Computed values

Am(OH)$_3$ [P6$_3$/m, No. 176] by r²SCAN → principal component of the electric field gradient at the oxygen site 13.1 ×10²¹ V/m², oxygen electric field gradient (EFG) asymmetry parameter 0.04, modulus of the oxygen nuclear quadrupole coupling e²Qq/h 8.08 MHz, max. NQR freq. (O) 2.42 MHz, principal component of the electric field gradient at the hydrogen site 4.55 ×10²¹ V/m², hydrogen electric field gradient (EFG) asymmetry parameter 0.01
Na$_3$Pu$_2$ZrS$_6$ [C2/m, No. 12] by r²SCAN → principal component of the electric field gradient at the zirconium site -1.20 ×10²¹ V/m², zirconium electric field gradient (EFG) asymmetry parameter 0.88, modulus of the zirconium nuclear quadrupole coupling e²Qq/h 5.09 MHz, max. NQR freq. (Zr) 1.37 MHz
C$_{18}$H$_{26}$N$_2$O$_{10}$P$_2$ [P$\bar{1}$, No. 2] by r2SCAN+rVV10 → principal component of the electric field gradient at the phosphorus site 4.35 ×10²¹ V/m², phosphorus electric field gradient (EFG) asymmetry parameter 0.39, principal component of the electric field gradient at the nitrogen site 2.04 ×10²¹ V/m², nitrogen electric field gradient (EFG) asymmetry parameter 0.45, modulus of the nitrogen nuclear quadrupole coupling e²Qq/h 1.01 MHz, max. NQR freq. (N) 0.869 MHz
CrGeSe$_3$ [R$\bar{3}$, No. 148] by r2SCAN+rVV10 → principal component of the electric field gradient at the chromium site -0.40 ×10²¹ V/m², chromium electric field gradient (EFG) asymmetry parameter 0.00, modulus of the chromium nuclear quadrupole coupling e²Qq/h 1.47 MHz, max. NQR freq. (Cr) 0.733 MHz, principal component of the electric field gradient at the germanium site -7.70 ×10²¹ V/m², germanium electric field gradient (EFG) asymmetry parameter 0.00
KCa$_4$(BO$_3$)$_3$ [Ama2, No. 40] by r²SCAN → principal component of the electric field gradient at the potassium site -1.86 ×10²¹ V/m², potassium electric field gradient (EFG) asymmetry parameter 0.06, modulus of the potassium nuclear quadrupole coupling e²Qq/h 2.72 MHz, max. NQR freq. (K) 1.36 MHz
K$_4$SrP$_2$S$_8$ [Ibam, No. 72] by r2SCAN+rVV10 → principal component of the electric field gradient at the strontium site 1.59 ×10²¹ V/m², strontium electric field gradient (EFG) asymmetry parameter 0.28, modulus of the strontium nuclear quadrupole coupling e²Qq/h 11.7 MHz, max. NQR freq. (Sr) 1.94 MHz, principal component of the electric field gradient at the phosphorus site 1.32 ×10²¹ V/m², phosphorus electric field gradient (EFG) asymmetry parameter 0.46
Co$_2$RhS$_4$ [Imma, No. 74] by r²SCAN → principal component of the electric field gradient at the rhodium site -3.18 ×10²¹ V/m², rhodium electric field gradient (EFG) asymmetry parameter 0.12
AcZnSbO$_5$ [C2/c, No. 15] by r²SCAN → principal component of the electric field gradient at the zinc site 3.89 ×10²¹ V/m², zinc electric field gradient (EFG) asymmetry parameter 0.10, modulus of the zinc nuclear quadrupole coupling e²Qq/h 11.5 MHz, max. NQR freq. (Zn) 3.44 MHz, principal component of the electric field gradient at the actinium site 58.9 ×10²¹ V/m², actinium electric field gradient (EFG) asymmetry parameter 0.25